PBEsol run on Sr2PdIn2Sn4 intermetallic (I4/mmm), neutral Pd self-interstitial, 36-atom simulation cell, with respect to the elemental phases finished: E_f = 0.03 eV
PET-OMAD-S (machine-learned potential) run on Ti5Pt3 intermetallic (P63/mcm), neutral Ti vacancy (8-fold site), supercell of 32 atoms, under titanium-rich conditions finished: E_f = 1.68 eV
HSE06 run on yttrium platinum nitride (Y2PtN2) (I4/mmm), neutral antisite Pt on the Y sublattice, 25-atom simulation cell, with respect to the elemental phases (remark: doubtful: it includes the strain energy of another functional's geometry) finished: E_f = 6.92 eV
HSE06 run on Y8Ni intermetallic (P-62m), neutral Ni self-interstitial, supercell of 27 atoms, under nickel-rich conditions (remark: doubtful: it includes the strain energy of another functional's geometry) finished: E_f = -0.71 eV
SG4 run on indium bismuth telluride (In3BiTe4) (I4/mmm), neutral In vacancy (site 2 of 2), 32-atom simulation cell, with respect to the elemental phases (remark: doubtful: it includes the strain energy of another functional's geometry) finished: E_f = 0.47 eV
r2SCAN run on MgInGaTe4 (I-4), neutral In-on-Ga antisite, 35-atom cell, from the pure elements finished: E_f = -0.11 eV
HSE06 run on yttrium silver zirconium sulfide (YAgZrS4) (Imma), neutral H interstitial defect, 28-atom simulation cell, with respect to the elemental phases (remark: doubtful: it includes the strain energy of another functional's geometry) finished: E_f = 1.26 eV
r2SCAN run on Cd5HgSSe5 (R3), neutral Cd self-interstitial, 24-atom simulation cell, with respect to the elemental phases finished: E_f = 0.57 eV
SevenNet-l3i5 (machine-learned potential) run on niobium platinum boride (NbPtB) (Cmcm), neutral O interstitial defect, 30-atom simulation cell, with respect to the elemental phases finished: E_f = 0.06 eV
HSE06 run on Ti3ZnN (Pm-3m), neutral B interstitial, 35-atom cell, from the pure elements (remark: doubtful: it includes the strain energy of another functional's geometry) finished: E_f = 0.18 eV
r2SCAN run on calcium thorium iodide (CaThI6) (R-3), neutral antisite Ca on the Th sublattice, 32-atom simulation cell, with respect to the elemental phases finished: E_f = 3.53 eV
r2SCAN run on MoCoPt14 intermetallic (P4/mmm), neutral antisite Co on the Pt sublattice (site 2 of 5), 32-atom simulation cell, with respect to the elemental phases finished: E_f = -0.05 eV
PBEsol run on TaMnCo2 (Fm-3m), neutral Co vacancy, 32-atom cell, from the pure elements finished: E_f = 1.47 eV
PBEsol run on SrCa2Pd2 intermetallic (P4/mbm), neutral Pd vacancy, 30-atom simulation cell, with respect to the elemental phases finished: E_f = 1.32 eV
MACE-MPA-0 (machine-learned potential) run on PdNi3Ga3Al (R3), neutral Al vacancy, 32-atom cell, from the pure elements finished: E_f = 2.34 eV
rSCAN run on Ta3NbC2N2 (P3m1), neutral N vacancy (next to 1 Nb and 3 Ta), 32-atom cell, from the pure elements (remark: doubtful: it includes the strain energy of another functional's geometry) finished: E_f = 2.10 eV
PBEsol run on σ-dinickel diphosphate (P21/c), neutral O vacancy (site 1 of 4), 44-atom simulation cell, with respect to the elemental phases (remark: not the ground state) finished: E_f = 3.72 eV
SevenNet-l3i5 (machine-learned potential) run on CaPt2Zn intermetallic (C2/m), neutral H interstitial defect, 36-atom simulation cell, with respect to the elemental phases finished: E_f = 0.26 eV
HSE06 run on hafnium niobium nitride (Hf5NbN6) (R32), neutral antisite Hf on the Nb sublattice, 48-atom simulation cell, with respect to the elemental phases (remark: doubtful: it includes the strain energy of another functional's geometry) finished: E_f = -1.10 eV
PBEsol run on TiMoSiC3 (P3m1), neutral antisite C on the Mo sublattice (site 1 of 2), 48-atom simulation cell, with respect to the elemental phases finished: E_f = 1.17 eV
HSE06 run on gallium aluminum arsenide (Ga2Al5As7) (Cm), neutral As self-interstitial, 42-atom simulation cell, with respect to the elemental phases (remark: doubtful: it includes the strain energy of another functional's geometry) finished: E_f = 3.67 eV
PBEsol run on HgZn2SSe2 (I-4m2), neutral antisite Hg on the Se sublattice, 30-atom simulation cell, with respect to the elemental phases finished: E_f = 2.26 eV
PBEsol run on strontium lanthanum titanium oxide (SrLaTi2O6) (I-42m), neutral O vacancy (4-fold site), 40-atom simulation cell, with respect to the elemental phases finished: E_f = 6.08 eV
BLYP run on Sc4AsBi3 (Cmmm), neutral Bi vacancy (site 1 of 2), 32-atom cell, from the pure elements (remark: doubtful: it includes the strain energy of another functional's geometry) finished: E_f = 1.84 eV
revTPSS run on Sb4SSeTe4, neutral Sb vacancy (site 4 of 4) in a sheet, 20-atom cell, from the pure elements (remark: doubtful: it includes the strain energy of another functional's geometry) finished: E_f = 1.39 eV
r2SCAN+D3(BJ) run on CaY2SnN (P4/mmm), neutral Sn interstitial, 30-atom cell, from the pure elements finished: E_f = 2.10 eV
MACE-MPA-0 (machine-learned potential) run on potassium magnesium gold selenide (KMgAuSe2) (P2/c), neutral K vacancy, 30-atom simulation cell, with respect to the elemental phases finished: E_f = 1.95 eV
PET-OMat-S (machine-learned potential) run on TbNi4Au (F-43m), neutral Au-on-Ni antisite, 24-atom cell, from the pure elements finished: E_f = -0.18 eV
HSE06 run on ordered Cd0.625Zn0.375S0.875Te0.125 (Cm), neutral O interstitial defect, 32-atom simulation cell, with respect to the elemental phases (remark: doubtful: it includes the strain energy of another functional's geometry) finished: E_f = -0.21 eV
r2SCAN+rVV10 run on francium thallium iodide (Fr2Tl3I5) (C2/m), neutral Tl vacancy (6-fold site), 30-atom simulation cell, with respect to the elemental phases finished: E_f = 2.18 eV
r2SCAN run on NiAgIn4 intermetallic (P4/mmm), neutral In vacancy, 24-atom simulation cell, with respect to the elemental phases (remark: doubtful) finished: E_f = 1.31 eV
SevenNet-0 (machine-learned potential) run on TiTa2NbCo8 intermetallic (Pmm2), neutral antisite Ti on the Ta sublattice (next to 12 Co, 2 Ta and 2 Ti), 24-atom simulation cell, with respect to the elemental phases finished: E_f = -0.29 eV